DFT results

Task: estimate the optB88-vdW//rev-vdW-DF2 result for the reaction Ru(tmm)(CO)3* → Ru(CH2C(CH)CH2)(CO)3* + H* on Ru(0001) (tmm: trimethylenemethane) (remark: this method puts whole depositions too far uphill; a ligand is bound by another atom than usual).
Answer: surface reaction energy ΔE, each adsorbate in its own cell -0.76 eV

Task: estimate the r2SCAN+rVV10//rev-vdW-DF2 result for conversion of the ring species cyclo[C(CC)CCH(O)CHCHCH]* to cyclo[C(CC)CCH(O)CCHCH]* with release of H* onto Mo(111) (remark: not checked against measurements).
Answer: surface reaction energy ΔE, each adsorbate in its own cell 0.22 eV

Task: estimate the r2SCAN+rVV10//rev-vdW-DF2 result for the reaction AlHCl2* → AlCl2* + H* on Rh(111) (remark: this method puts whole depositions too far uphill; the slab's lower magnetic state isn't used).
Answer: surface reaction energy ΔE, each adsorbate in its own cell -0.01 eV

Q: What does optB88-vdW//r2SCAN+rVV10 give for the reaction O-H* + PH2(tBu) → O-PH2* + isobutane (PH2(tBu) = (tert-butyl)phosphine) on methylated amorphous SiO2 (a model of SiOCH), with 2.8 Si-CH3 and 1.4 OH per nm² (1.45 nm² cell) (remark: not checked against measurements; one patch of a glass that a learned potential made; the slab may have a lower form)?
A: The reaction energy including product desorption, relative to the separated reactants is -0.41 eV.